DFT results

compound; case; method; remark; Gibbs energy of the reactant complex relative to the separated reactants (25 °C) [kJ/mol]; Gibbs energy of the first transition state relative to the separated reactants (Si-O forms, 25 °C) [kJ/mol]; Gibbs energy of the first intermediate relative to the separated reactants (adduct, 25 °C) [kJ/mol]; Gibbs energy of the second transition state relative to the separated reactants (H transfer, 25 °C) [kJ/mol]; Gibbs energy of the second intermediate relative to the separated reactants (adduct, 25 °C) [kJ/mol]; Gibbs energy of the third intermediate relative to the separated reactants (adduct, 25 °C) [kJ/mol]
hydrolysis of the Si–O bond in the SiO2 cluster model Si(OH)F2-OSiH3 by H2O in aqueous solution; 1 extra explicit H2O, pure water, associative mechanism; ωB97M-V/SMD//B3LYP-D4; this method missed its lab check; 9.4; 27.6; 26.8; 63.6; 56.1; 41.4